We ran r²SCAN on Ca1 Ir1 La1 in Pnma and found that its density of states within about 0.4 eV of the Fermi level is 0.580 states/eV per atom.
We ran HSEsol on a neutral Fe-on-Ti antisite in Ti3FeAl3Si2 in P31m (27-atom cell) (remark: doubtful: the cells may be in different spin or electronic states, so their differences needn't come from the stated change) and found that its density of states within about 0.4 eV of the Fermi level is 0.347 states/eV per atom.
When YRhAl5 in P4/mmm is calculated with r²SCAN (remark: doubtful), the density of states within about 0.4 eV of the Fermi level is 0.228 states/eV per atom.
We ran PBEsol on Zn incorporated on the Fe sublattice (Zn<sub>Fe</sub>) in CuAl2-type iron digermanide (1 in 8) and found that its density of states within about 0.4 eV of the Fermi level is 0.555 states/eV per atom, its spin polarisation near the Fermi level is -10.61 %, its net spin moment of the cell is 4.301 μB and its largest spin moment on one atom is 1.460 μB.
We ran r2SCAN+D3(BJ) on Nb1 Se1 Ti1 in P4/nmm and found that its density of states within about 0.4 eV of the Fermi level is 0.586 states/eV per atom.
When W substituting for Bi in Sc5Bi3S in P63/mcm (16.7% W) is calculated with HSE06, the density of states within about 0.4 eV of the Fermi level is 0.417 states/eV per atom.
When a neutral Ag-on-Cu antisite in LaAgCuGe2 in I-4m2 (25-atom cell) is calculated with r²SCAN, the density of states within about 0.4 eV of the Fermi level is 0.261 states/eV per atom.
We ran rev-vdW-DF2 on As3 Ge3 La10 in P-62m and found that its density of states within about 0.4 eV of the Fermi level is 0.950 states/eV per atom.
When AlB2-type ScB2 in P6/mmm is calculated with r²SCAN, the density of states within about 0.4 eV of the Fermi level is 0.275 states/eV per atom.
When Ge1 Mn2 Rh2 Ru2 Si1 in P-4m2 is calculated with v2-sregTM, the density of states within about 0.4 eV of the Fermi level is 0.506 states/eV per atom, the spin polarisation near the Fermi level is 92.08 % and the largest spin moment on one atom is 3.449 μB.
We ran HSE06 on Cu incorporated on the Sn sublattice (Cu<sub>Sn</sub>) in Ge1 Sn1 Te3 in Ima2 (1 in 6) and found that its density of states within about 0.4 eV of the Fermi level is 0.144 states/eV per atom.
We ran r²SCAN on Ru1 Sc6 Se1 Te1 in P-6 and found that its density of states within about 0.4 eV of the Fermi level is 0.904 states/eV per atom and its energy of mixing from Sc6RuSe2 and Sc6RuTe2 in the P-62m structure is 6.418 meV/atom.